At the r²SCAN level, helium interstitial migration in tantalum monocarbide (Fm-3m) (at the highest saddle for diffusion in three dimensions, He next to 2 C and 2 Ta) shows a He Bader charge of -0.12 e and a Bader atomic volume of helium of 3.2 Å^3.
According to r²SCAN, an interstitial helium atom in tantalum metal (Im-3m) (most stable site, He next to 4 Ta) has a He Bader charge of -0.22 e and a Bader atomic volume of helium of 3.9 Å^3.
According to r²SCAN+rVV10, one He atom in amorphous hydrogenated silicon-rich nitride (SiN:H) with 13 atomic percent hydrogen (simulation cell Si52N56H16) (at one cell's lowest site, centred 2.48 Å from the nearest atom of the undisturbed glass, closest contact He to H 2.51 Å, at rest) (remark: the glass is a bond-switching model) has a net Bader charge of the helium atom of -0.02 e, a largest single-atom displacement of the glass network of 0.03 angstrom and a strain energy stored in the glass of 0.00 eV.
According to r²SCAN, an interstitial helium atom in titanium monosilicide (Pnma) (most stable site, He next to 4 Ti and 2 Si) has a He Bader charge of -0.16 e and a Bader atomic volume of helium of 4.1 Å^3.
According to r²SCAN+rVV10, one He atom in amorphous GeO2 (at one cell's bottleneck, in a ring of 8 Ge and 8 O atoms, centred 2.24 Å from the nearest atom of the undisturbed glass, closest contact He to O 2.38 Å, at the transition state) (remark: a learned potential made the glass) has a net Bader charge of the helium atom of -0.02 e, a largest single-atom displacement of the glass network of 0.15 angstrom and a strain energy stored in the glass of 0.03 eV.
At the r²SCAN+rVV10 level, one He atom in Ta3N5 (amorphous) (at one cell's lowest site, centred 2.82 Å from the nearest atom of the undisturbed glass, closest contact He to N 2.84 Å, at rest) (remark: a learned potential made the glass) shows a net Bader charge of the helium atom of -0.02 e, a largest single-atom displacement of the glass network of 0.02 angstrom and a strain energy stored in the glass of 0.00 eV.
At the r²SCAN+rVV10 level, one He atom in La2Si2O7 (amorphous) (at one cell's bottleneck, in a ring of 3 La, 1 Si and 4 O atoms, centred 1.87 Å from the nearest atom of the undisturbed glass, closest contact He to O 2.09 Å, at the transition state) (remark: a learned potential made the glass) shows a net Bader charge of the helium atom of -0.04 e, a largest single-atom displacement of the glass network of 0.30 angstrom and a strain energy stored in the glass of 0.27 eV.
According to r²SCAN, an interstitial helium atom in titanium aluminide (P4/mmm) (another low site, He next to 2 Ti and 2 Al, 1.57 Å from the nearest ideal Ti site) (remark: run without spin, though r2SCAN would give the crystal moments) has a He Bader charge of -0.22 e and a Bader atomic volume of helium of 4.4 Å^3.